DFT results

When SiH₃F* → SiH₃* + F* on the Si/Ti-terminated C54-TiSi₂(131) surface (lattice parameters a < b < c) is calculated with RPBE//rev-vdW-DF2 (remark: not checked against measurements), the ΔrE for separately adsorbed species is -1.08 eV. When the reaction Mo(C6H6)* → Mo(cyclo[CCHCHCHCHCH])* + H* on Si-terminated hexagonal MoSi2(10-11) is calculated with rev-vdW-DF2 (remark: this method puts whole depositions too far uphill), the ΔrE for separately adsorbed species is 0.30 eV. We ran HSE06-D3(BJ)//r2SCAN+rVV10 on the reaction Hf(NEtMe)4 → HfC12H32N4(H)* (in which the surface's O-H bond parts, with what it took from the surface in brackets; Hf(NEtMe)4 = tetrakis(ethylmethylamido)hafnium) at a full inhibitor layer of butanethiol (bound by BuSH + OH* → C4H9S* + H2O; 3.3 per nm²) on amorphous HfO₂ film surface with an areal OH density of 6.7/nm² (1.19 nm² supercell) (remark: not checked against measurements; one patch of a glass that a learned potential made) and found that its reaction energy to the adsorbed products, relative to the separated reactants is -1.41 eV. We ran rev-vdW-DF2//r2SCAN+rVV10 on the reaction MoCl5 → MoCl4* + Cl* at a full inhibitor layer of butanethiol (bound by BuSH + OH* → C4H9S* + H2O; 2.7 per nm²) on amorphous TiO2 with 4.1 OH per nm² (1.46 nm² cell) (remark: not checked against measurements; one patch of a glass that a learned potential made) and found that its reaction energy to the adsorbed products, relative to the separated reactants is -0.74 eV. When the reaction Zr(cyclo[CCHCHCHCH])* → Zr* + cyclo[CCHCHCHCH]* on Si-terminated ZrSi2(021) (axes c < a < b) is calculated with optB88-vdW//rev-vdW-DF2 (remark: this method puts whole depositions too far uphill), the ΔrE for separately adsorbed species is 0.95 eV. When the etch step *WF2 + *F → WF3(g) (the W is an adatom, and takes F from the terrace) on W(110) with 0.9×10¹⁴ cm⁻² F adsorbed on the terrace (1.13 nm² surface cell) is calculated with r2SCAN+rVV10 (remark: not checked against measurements), the reaction energy to the adsorbed products, before desorption is 0.06 eV. We ran optB88-vdW//rev-vdW-DF2 on the reaction Ti(C2H5)(CH3)Cl2* → Ti(CH3)Cl2* + C2H5* on Al-terminated Al3Ti(110) (remark: this method puts whole depositions too far uphill) and found that its ΔrE for separately adsorbed species is 0.25 eV. We ran ωB97M-V//r2SCAN+rVV10 on the reaction O-[C3H9Si]* + TaCl5 → O-TaCl4* + [C3H9Si]Cl at a full inhibitor layer of (dimethylamino)trimethylsilane (bound by SiMe3(NMe2) + H* → SiC3H9* + C2H7N; 2.8 per nm²) on amorphous SiO₂ film surface with an areal OH density of 4.1/nm² (1.45 nm² supercell) (remark: not checked against measurements; one patch of a glass that a learned potential made; the slab has a lower form) and found that its reaction energy to the adsorbed products, relative to the separated reactants is -0.36 eV and its reaction energy including product desorption, relative to the separated reactants is -0.67 eV.